DFT-HSE06 predicts that Ge2NY4 (space group I4/mmm) (remark: doubtful: it includes the strain energy of another functional's geometry) has a formation energy per atom of -1.1 eV/atom.

WC gives CaZn2WO6 (space group R3) a formation energy per atom of -2.1 eV/atom.